Calculated properties

## AlCoSi (space group F4̄3m), Ir_Co, 1 of 8 replaced
PBEsol results
electronic DOS in a window of about ±0.4 eV centered on the Fermi energy: 0.614 states/eV per atom

## Al₃Ni₇ (space group C2/m), (010) facet, 7.3-Å-thick slab
optPBE-vdW results
electronic DOS in a window of about ±0.2 eV centered on the Fermi energy: 0.808 states/eV per atom

## BiZr₂O₂ (space group I4/mmm), (101) facet, 3.5-Å-thick slab
r2SCAN results
surface formation energy: 1.25 J/m²

## Ag4ZnIn2 (space group C2/m), (100) surface, 5.8 Å film
HSE06 results
work function φ: 4.05 eV

## orthorhombic CuSrO₂, In_Sr, 1 of 8 replaced
HSE06 results
remark: doubtful: the cell isn't fully relaxed
electronic DOS in a window of about ±0.4 eV centered on the Fermi energy: 0.144 states/eV per atom

## Ni₄MgP₂ (space group P4₂/mnm), neutral P_Ni, cell size N_atoms = 28
PBEsol results
electronic DOS in a window of about ±0.4 eV centered on the Fermi energy: 0.523 states/eV per atom

## Ga5As4Sb (space group I-4), Cd substituting for Ga (next to 4 As), 1 in 20
r2SCAN+rVV10 results
remark: doubtful: it includes the strain energy of another functional's geometry
substitution energy: 0.97 eV

## Co3PtNi2 (space group C2/m)
PBEsol results
incompressibility: 242 GPa

## YRb₂CsI₆ (space group R3), Se_I (site 1 of 2), 1 of 18 replaced
MS-B86bl results
net spin magnetic moment per cell: 1 Bohr magnetons
largest atomic spin magnetic moment: 0.420 Bohr magnetons

## Ir₂FeW (space group I4/mmm)
PBEsol+DMFT results
largest paramagnetic-state d-shell local moment at long times: 1.445 Bohr magnetons
maximum short-time (τ = 0) d-shell moment: 2.190 Bohr magnetons
quasiparticle mass enhancement: 2.639

## Al₆NbTi₅ (space group Immm), (001) facet, 17.8-Å-thick slab
rev-vdW-DF2 results
remark: doubtful: it includes the strain energy of another functional's geometry
surface formation energy: 1.81 J/m²

## Cu₄PtTi (space group F4̄3m), Ta_Ti, 1 of 4 replaced
HSE06 results
substitution energy: 0.47 eV

## Au2Al (space group Pnma), (100) surface, 10.2 Å film
HSE06 results
remark: doubtful: it includes the strain energy of another functional's geometry
surface formation energy: 1.20 J/m²

## VOBr₂ (space group Immm), 2D sheet, 2L
r2SCAN+rVV10 results
cleaving energy: 0.28 J/m²

## GaTeSiAs (space group P3m1), 2D sheet, thickness 1 layer
r2SCAN+D3(BJ) results
remark: doubtful
ionization energy: 5.66 eV

## Bi₂GaIn₈ (space group Immm)
r2SCAN results
E_f: 0.03 eV/atom

## Zn₃AgRh₂ (space group P4/mmm), (110) facet, 8.6-Å-thick slab
WC results
work function φ: 4.56 eV

## HfZr2TiN4 (space group P-6m2)
r2SCAN results
electronic DOS in a window of about ±0.4 eV centered on the Fermi energy: 0.286 states/eV per atom

## ordered Hg₀.₃₇₅Zn₀.₆₂₅S₀.₅Te₀.₅ (space group Pm), Sb_Te (site 4 of 4), 1 of 8 replaced
r2SCAN results
a: 7.329 Å
cell length b: 4.126 Å
c-axis length: 13.98 Å
avg. dopant–NN distance (4 neighbors): 2.562 Å
relative variation of the volume per atom: -0.531 %

## L12 PtFe₃, Ru_Fe, 1 of 24 replaced
BEEF-vdW results
electronic DOS in a window of about ±0.4 eV centered on the Fermi energy: 1.138 states/eV per atom
spin polarization near E_F: -34.62 %
net spin magnetic moment per cell: 63.13 Bohr magnetons
largest atomic spin magnetic moment: 2.726 Bohr magnetons

## CaSb (space group R3m), (11-20) surface, 9.7 Å film
r2SCAN results
mean distance to the closest neighbouring atom: 3.034 Å
height difference between the highest and lowest nuclei in the film: 7.745 Å
minimum distance between any two atoms: 2.939 Å

## ZrTi2MoZn2 (space group Cmmm)
HSE06 results
electronic DOS in a window of about ±0.4 eV centered on the Fermi energy: 0.648 states/eV per atom
Hill shear modulus: 50.82 GPa
modulus of elasticity (Hill average): 134.0 GPa
highest Γ-point phonon frequency of the simulation cell: 255.9 1/cm
mixing energy relative to Ti₃MoZn₂ and Zr₃MoZn₂ in the Cmmm structure: 48.70 meV/atom
Poisson's ratio (Hill): 0.318

## FeLiO₃ (space group Pnna), (100) facet, 9.5-Å-thick slab
r2SCAN+rVV10 results
remark: not the ground state
largest atomic spin magnetic moment: 2.245 Bohr magnetons

## NbZr₃C₂N₂ (space group P6̄m2), (112̄0) facet, 4.8-Å-thick slab
HSE06 results
electronic DOS in a window of about ±0.2 eV centered on the Fermi energy: 0.505 states/eV per atom